wet-etch step in which aqueous HF2⁻ breaks the Ge-Sn bond of the GeSn cluster model GeH3-SnH3, 3 further explicit waters, etchant at 1 mol/L, direct path with no adduct
functional: ωB97M-V/SMD//B3LYP-D4
remark: this method missed its lab check; no saddle was found, so a constrained structure stands in for it
electronic energy of the first transition state relative to the separated reactants (Ge-F forms and Ge-Sn breaks): 72.9 kJ/mol
electronic energy of the second transition state relative to the separated reactants (Ge-O forms): 73.2 kJ/mol